Calculated properties

SiH3 adsorbed on the clean, buckled-dimer Si(100)-p(2×2) surface (coverage 0.85 per nm², intact) was studied in r²SCAN+rVV10 (remark: at best metastable, as a reacted form is lower in r2SCAN+rVV10), where its adsorption-induced change in vacuum level, ΔE_vac equals -0.13 eV and its absolute Hirshfeld spin moment of the adsorbate equals 0.00 Bohr magnetons.